First-principles data

DFT (PBEsol) predicts that LaYCF in R3m (superlattice with 1/1 periodicity) has a D(E) averaged from about 0.4 eV below to about 0.4 eV above E_F of 0.344 states/eV per atom.
PW91 gives FeNiB₂ in Amm2 a D(E) averaged from about 0.4 eV below to about 0.4 eV above E_F of 0.431 states/eV per atom, a spin polarization P close to the Fermi level of -2.04 % and a maximum site-projected spin moment of 1.014 μ_B.
DFT (PBEsol) predicts that Ti2AlBi in Pmma has a D(E) averaged from about 0.4 eV below to about 0.4 eV above E_F of 0.893 states/eV per atom.
RPBE predicts that Ti₄GaSn in P6̄m2 (superlattice with 1/1 periodicity) has a D(E) averaged from about 0.4 eV below to about 0.4 eV above E_F of 0.910 states/eV per atom.
DFT (r2SCAN) predicts that cubic antiperovskite Cu₃PdN has a D(E) averaged from about 0.4 eV below to about 0.4 eV above E_F of 0.125 states/eV per atom.
GFN1-xTB (tight binding) predicts that 1T-TiS₂ (remark: doubtful: it relaxed to a cell whose proportions differ from the given one's by over 8%) has a D(E) averaged from about 0.4 eV below to about 0.4 eV above E_F of 0.584 states/eV per atom.
r2SCAN+SOC predicts that SnGePAs in Cm has a D(E) averaged from about 0.4 eV below to about 0.4 eV above E_F of 0.239 states/eV per atom.
DFT (PBE) predicts that Ni₂Pt₂GeSi₃ in Pm (superlattice with 1/1 periodicity) has a D(E) averaged from about 0.4 eV below to about 0.4 eV above E_F of 0.342 states/eV per atom.
LAK gives HfTiTaNbN₄ in P2/m (superlattice with 1/1 periodicity) a D(E) averaged from about 0.4 eV below to about 0.4 eV above E_F of 0.385 states/eV per atom.
rev-vdW-DF2 gives ThGeTe in I4/mmm a D(E) averaged from about 0.4 eV below to about 0.4 eV above E_F of 0.277 states/eV per atom.
GFN1-xTB (tight binding) predicts that Ge has a D(E) averaged from about 0.4 eV below to about 0.4 eV above E_F of 0.063 states/eV per atom.
DFT (PBE) predicts that EuCd₂SbAs in P3m1 (superlattice with 1/1 periodicity) has a D(E) averaged from about 0.4 eV below to about 0.4 eV above E_F of 0.567 states/eV per atom, a spin polarization P close to the Fermi level of 76.89 % and a maximum site-projected spin moment of 6.601 μ_B.
DFT (PBE) predicts that PdIr in P3̄m1 (superlattice with 2/2 periodicity) has a D(E) averaged from about 0.4 eV below to about 0.4 eV above E_F of 1.454 states/eV per atom.
DFT (PBE) predicts that BaSrPt₂As₂ in P6̄m2 (superlattice with 4/4 periodicity) (remark: doubtful: differences from other cells or methods may come from unequal k-meshes, smearings or other settings) has a D(E) averaged from about 0.4 eV below to about 0.4 eV above E_F of 0.560 states/eV per atom.
DFT (r2SCAN) predicts that AgAuCu₂Sn₂ in P4/mmm (superlattice with 2/2 periodicity) has a D(E) averaged from about 0.4 eV below to about 0.4 eV above E_F of 0.320 states/eV per atom.
SCAN gives BaSrPt₂AsP in P3m1 (superlattice with 1/1 periodicity) a D(E) averaged from about 0.4 eV below to about 0.4 eV above E_F of 0.505 states/eV per atom.
LDA (VWN) gives Pd (remark: doubtful) a D(E) averaged from about 0.4 eV below to about 0.4 eV above E_F of 1.626 states/eV per atom.
SCAN gives Pb in Fm3̄m (remark: doubtful) a D(E) averaged from about 0.4 eV below to about 0.4 eV above E_F of 0.489 states/eV per atom.
rSCAN gives Ta₂Nb₂CN₂ in I4̄m2 (superlattice with 1/1 periodicity) a D(E) averaged from about 0.4 eV below to about 0.4 eV above E_F of 0.413 states/eV per atom.
DFT (PBEsol) gives Hf₂Co₄SiGe in P4/mmm (superlattice with 1/1 periodicity) a D(E) averaged from about 0.4 eV below to about 0.4 eV above E_F of 0.775 states/eV per atom.
PBEsol+U gives MnCrN₂F₂ in Cmmm (superlattice with 1/1 periodicity) a D(E) averaged from about 0.4 eV below to about 0.4 eV above E_F of 0.225 states/eV per atom, a spin polarization P close to the Fermi level of 98.80 % and a maximum site-projected spin moment of 3.697 μ_B.
DFT (PBE) gives MoWAl₂N₄ in P3m1 (superlattice with 1/1 periodicity) a D(E) averaged from about 0.4 eV below to about 0.4 eV above E_F of 0.581 states/eV per atom.
DFT (PBE) predicts that Pd₂CoNiGe₂Si₂ in Pm (superlattice with 2/2 periodicity) (remark: doubtful: the average over energy may be far from the value at the Fermi level itself, and can even change the other way) has a D(E) averaged from about 0.4 eV below to about 0.4 eV above E_F of 0.312 states/eV per atom.
DFT (PBEsol) predicts that TiNbSi₂ in Immm has a D(E) averaged from about 0.4 eV below to about 0.4 eV above E_F of 0.525 states/eV per atom.